DFT results

LuScTi2O7 in C2 by PBEsol+DMFT => maximum dynamically screened moment of a d shell in the paramagnetic state 0.000 μ_B, max. instantaneous d moment 1.193 μ_B